DFT results

At the PET-OMAD-S (machine-learned potential) level, ZrTiN2 [P4/mmm, tetragonal] (-0.8% biaxial strain in the (001) plane) shows a volume of 10.5 A^3/atom.

At the PBE level, ScAlGaN3 [P3m1] shows a calculated E_gap of 1.37 eV.

According to LAK, CsLaTi2Se6 [P-6m2] has a density of states within about 0.2 eV of the Fermi energy of 0.287 states/eV per atom.

According to HSE06@PBE, KSnP [P63mc, hexagonal] has a calculated E_gap of 1.39 eV.